Calculated properties

indium oxide (In₂O₃) [No. 15], (001)-oriented surface, film thickness 10.6 Å
functional: HSE06@PBE
calculated lowest direct band-gap energy E_dir: 2.817 eV
experiment: bulk In2O3 (Ia-3): band gap 2.89 eV

iron carbide (Fe₃C), slab model of the (100) surface, ~8 Å thick, outermost Fe replaced by Os
functional: r2SCAN
mean density of states in a window of roughly ±0.2 eV centred on E_F: 0.691 states/eV per atom
spin polarization ratio near the Fermi energy: -13.88 %
max. atomic spin moment m_s: 2.922 μ_B

C, ultrathin sheet
functional: PBEsol
remark: doubtful
WF: 4.31 eV

ScCoSi [Pnma], (010) surface, 7.9 Å film
functional: LDA
surface energy: 2.42 J/m2

PbCdSSe [No. 160], In-for-Pb substitution, sublattice concentration 1/7
functional: PBEsol
remark: doubtful
substitution energy: 0.57 eV

wurtzite MgTe(10-10) slab, film thickness 12.0 Å
functional: PBE
EA: 3.40 eV

tin hafnium germanide (SnHfGe₂) [No. 160], (11-20)-oriented surface, film thickness 17.4 Å
functional: PBE
remark: doubtful: the cells may differ in a second way, such as a distortion that only some of them made, so their differences needn't come from the stated change
avg. NN distance r_NN: 2.701 Å
vertical distance between the film's topmost and bottommost nuclei: 11.87 Å
minimum interatomic distance: 2.485 Å

HfSSe [No. 156], ultrathin sheet, thickness of 5 layers
functional: PBE
EA: 5.19 eV

ordered AlSb₀.₇₅P₀.₂₅ [No. 215]
functional: PBEsol
remark: doubtful
relative permittivity ε_r (electronic contribution, averaged over directions): 11.41
directionally averaged long-wavelength refractive index: 3.377

AlBNP(11-20) slab [No. 156], film thickness 11.1 Å
functional: r2SCAN
EA: 3.25 eV

Y₂STe₂ [No. 38]
functional: r2SCAN
mean atomic volume: 34.0 Å³ per atom

ordered Cd₀.₅Zn₀.₅Te(11-20) slab [No. 160], film thickness 6.6 Å
functional: PBEsol+D3(BJ)
calculated band gap: 1.68 eV

ordered PbS₀.₈Te₀.₂(110) slab [No. 87], film thickness 20.1 Å
functional: PBE
calculated band gap: 0.57 eV

quartz (SiO₂) [No. 154]
functional: PBEsol
calculated widest gap in the density of states around E_F: 5.696 eV
calculated highest occupied to lowest unoccupied eigenvalue gap: 5.696 eV
experiment: band gap 8.9 eV (α-quartz)

wurtzite AlP, Te-for-P substitution, 12.5% Te doping
functional: MS2
calculated widest gap in the density of states around E_F: 1.885 eV
calculated highest occupied to lowest unoccupied eigenvalue gap: 0.000 eV
experiment: undoped AlP (sphalerite, F-43m): band gap 2.5 eV (298 K)

TiSiO₄(010) slab [No. 65], film thickness 12.6 Å
functional: PBEsol
surface energy: 1.05 J/m2

SnSb2Se2Te2 [R3m]
functional: SevenNet-l3i5+D3(BJ) (machine-learned potential)
minimum optical phonon frequency ω_min at the Γ point (imaginary modes negative): 39.08 cm^-1

copper zinc germanide (Cu₆ZnGe) [No. 187], neutral Cu-site vacancy (site 2 of 2), 24-atom simulation cell
functional: PBEsol
average nearest-neighbor outward relaxation at the defect site: -0.029 Å
maximum host-atom displacement Δr_max: 0.099 Å

molybdenum oxide (MoO₃), ultrathin sheet
functional: PBEsol
EA: 6.63 eV

SiC(11-20) slab [No. 166], film thickness 7.7 Å
functional: PBE
surface energy: 2.40 J/m2
experiment: SiC (phase not stated): mean surface energy 2.8 J/m² (ceramic)

ordered Sn₀.₅Si₀.₅(100) slab [No. 51], H-terminated 4.2 Å slab
functional: LDA
EA: 3.24 eV

HfTi3N4 [C2/m], (010) surface, 6.1 Å film
functional: r2SCAN
mean density of states in a window of roughly ±0.2 eV centred on E_F: 0.481 states/eV per atom

NbTaS₃Se [No. 6]
functional: PBE+D3(BJ)
avg. distance from Nb to its 6 NNs: 2.502 Å

indium arsenide (InAs) [No. 156], C-for-As substitution, sublattice concentration 1/18
functional: PBEsol
unit-cell parameter a: 4.249 Å
c lattice constant: 6.991 Å
average distance from the impurity site to the 4 nearest atoms: 2.216 Å
ΔV/V (per-atom volumes): -3.319 %